Computed values

Task: estimate the r2SCAN+D3(BJ)-ATM result for the (10-10) surface of Y₆PdBi₂ (P-62m) (slab thickness = 21.7 Å).
Answer: surface energy 0.97 J/m^2

Task: estimate the PET-OMAD-S+D3(BJ) (machine-learned potential) result for the (10-10) surface of SrNiO₃ (P6₃mc) (slab thickness = 18.5 Å).
Answer: surface energy 1.00 J/m^2

Q: What does DFT-PBEsol give for the (100) surface of Ag₄Zn₃ (I4/mmm) (slab thickness = 6.1 Å) (remark: doubtful: the cells may differ in a second way, such as a distortion that only some of them made, so their differences needn't come from the stated change)?
A: The surface energy is 1.17 J/m^2.

Q: What does DFT-r2SCAN give for the (100) surface of YPd₂Sn₂ (P4/nmm) (slab thickness = 8.8 Å)?
A: The surface energy is 0.91 J/m^2.

Q: What does r2SCAN+D3(BJ) give for the (110) surface of ZrTi₂Nb₂N₅ (I4mm) (slab thickness = 8.7 Å)?
A: The surface energy is 1.75 J/m^2.

Task: estimate the DFT-HSE06 result for the (101) surface of Ta₅Nb₂ (I4/mmm) (slab thickness = 9.7 Å) (remark: doubtful: it includes the strain energy of another functional's geometry).
Answer: surface energy 2.65 J/m^2

Q: What does DFT (LDA) give for the (11-20) surface of Ti4InC2P (P-6m2) (4.7 Å film) (remark: doubtful: it includes the strain energy of another functional's geometry)?
A: The surface energy is 2.59 J/m^2.

Task: estimate the r2SCAN+rVV10 result for the (100) surface of CrP2 (C2/m) (7.1 Å film) (remark: doubtful: it includes the strain energy of another functional's geometry).
Answer: surface energy 1.80 J/m^2

Task: estimate the HISS result for the (110) surface of SrAg₂Te₂ (C2/c) (slab thickness = 9.7 Å) (remark: doubtful: it includes the strain energy of another functional's geometry).
Answer: surface energy 0.32 J/m^2

Q: What does DFT-r2SCAN give for the (100) surface of scheelite-type RbO₄I (slab thickness = 9.0 Å)?
A: The surface energy is 0.31 J/m^2.

Task: estimate the DFT-r2SCAN result for the (010) surface of FeCo₂B (Pnma) (slab thickness = 16.3 Å).
Answer: surface energy 2.92 J/m^2

Q: What does DFT-PBEsol give for the (110) surface of ordered GeSe₀.₂₅Te₀.₇₅ (P2/c) (slab thickness = 10.4 Å) (remark: doubtful: the cells may differ in a second way, such as a distortion that only some of them made, so their differences needn't come from the stated change)?
A: The surface energy is 0.28 J/m^2.

Q: What does DFT-HSE06 give for the (010) surface of LaYPt₂ (Amm2) (slab thickness = 5.7 Å) (remark: doubtful: it includes the strain energy of another functional's geometry)?
A: The surface energy is 1.26 J/m^2.

Q: What does DFT-r2SCAN give for the (010) surface of Au₂GaTe₃ (Cc) (slab thickness = 6.6 Å)?
A: The surface energy is 0.30 J/m^2.

Q: What does HISS give for the (10-10) surface of Ra₂SrPo₃ (P-3m1) (slab thickness = 4.4 Å) (remark: doubtful: it includes the strain energy of another functional's geometry)?
A: The surface energy is 0.62 J/m^2.

Task: estimate the MS0 result for the (010) surface of Ca₃YHf₂As₆ (C2/m) (slab thickness = 11.9 Å) (remark: doubtful: it includes the strain energy of another functional's geometry).
Answer: surface energy 1.05 J/m^2

Q: What does DFT-r2SCAN give for the (101) surface of Li₆S₂Se (I4/mmm) (slab thickness = 11.9 Å) (remark: doubtful: it includes the strain energy of another functional's geometry)?
A: The surface energy is 0.51 J/m^2.

Task: estimate the vdW-DF-cx result for the (110) surface of SrGeN₂ (I-42d) (slab thickness = 6.0 Å) (remark: doubtful: it includes the strain energy of another functional's geometry).
Answer: surface energy 1.26 J/m^2

Q: What does BEEF-vdW give for the (010) surface of Sr₈RhAu₂ (C2/m) (slab thickness = 9.6 Å)?
A: The surface energy is 0.37 J/m^2.

Q: What does DFT (LDA) give for the (001) surface of TiCuB (Cmcm) (slab thickness = 7.5 Å) (remark: doubtful: it includes the strain energy of another functional's geometry)?
A: The surface energy is 3.24 J/m^2.

Q: What does MACE-MPA-0 (machine-learned potential) give for the (110) surface of FeZn (P4/mmm) (8.9 Å film)?
A: The surface energy is 1.49 J/m^2.

Task: estimate the r2SCAN+SOC result for the (110) surface of W₃GeSi₅ (I4mm) (slab thickness = 9.1 Å) (remark: doubtful: it includes the strain energy of another functional's geometry).
Answer: surface energy 2.24 J/m^2

Q: What does WC give for the (110) surface of MgTaRu₂ (Fm-3m) (slab thickness = 8.8 Å) (remark: doubtful: it includes the strain energy of another functional's geometry)?
A: The surface energy is 2.50 J/m^2.

Q: What does HSE12s give for the (110) surface of CsPbI₃ (Cmcm) (slab thickness = 9.0 Å) (remark: doubtful: it includes the strain energy of another functional's geometry)?
A: The surface energy is 0.11 J/m^2.